Computed values

According to PBEsol, nitrogen at an interstitial site in V₅Si₃ [I4/mcm, #140] has a N binding energy (one added atom) of 0.50 eV, a change in cell volume induced by one extra nitrogen atom of 4.6 Å³ and a change in total magnetic moment of the cell on adding one N atom of 0.00 Bohr magnetons.
At the HSE06 level, perovskite SmInO₃ shows an atomic volume of 13.3 Å³/atom.
At the r2SCAN level, LiLaCuGe₂ [I4̄m2, #119] shows a volumetric mass density of 6.31 g/cc, an energy relative to competing phases of -6 meV per atom, a cohesive energy (E_coh) of 4.08 eV/atom and a total density of states (TDOS) at E_F of 0.28 per eV per atom.
At the r2SCAN level, PbPtS [P2₁3, #198] shows a formation energy from the elements of -0.46 eV/atom.
At the r2SCAN level, the Gd₃InN (211) surface [Pm3̄m, #221] shows a specific surface energy of 1.28 J m⁻².
At the HSE06+D3 level, InGa2N3 [Cmc21] shows a formation energy from the elements of -0.43 eV/atom.
According to r2SCANh, ordered AgIn₀.₀₆₂₅Al₀.₉₃₇₅Se₀.₅S₁.₅ [P1, #1] has a formation energy from the elements of -0.89 eV/atom.
According to r2SCANh, BaCuTe₂ [P4/nmm, #129] has a theoretical band gap of 0.00 eV.
According to HSE06, Sr₃N₂ [Ia3̄, #206] has a theoretical direct band gap of 1.22 eV.
At the r2SCAN level, the (01-12) surface of CaTiO3 [R-3] shows a specific surface energy of 0.95 J m⁻².
At the r2SCAN level, the Zr₂V₃Ru (213̄0) surface [P6₃/mmc, #194] shows a WF of 3.72 eV.
According to r2SCAN, the (031) surface of Mo2Ni6P3 [Pmmn] (no spin) has a specific surface energy of 2.14 J m⁻².
According to r2SCAN+rVV10, Ca2CuZn2P3 [P63/mmc] has a magnetization M of 0.00 μ_B/atom.
According to derived from PBEsol, and from the RPA on the lowest face (on RPBE's orbitals, with PBEsol's relaxation), ordered V₃Ge₀.₅Si₀.₅ [Pm3̄, #200] has a Gb/γ_s with b the interatomic spacing and γ_s from the RPA of 5.55.
According to r2SCANh, Ba₈ZnSn₇O₁₆ [Cm, #8] has a formation energy from the elements of -2.18 eV/atom.
According to HSE06, Hf₄GaN₂ [Cmcm, #63] has a theoretical band gap of 0.00 eV.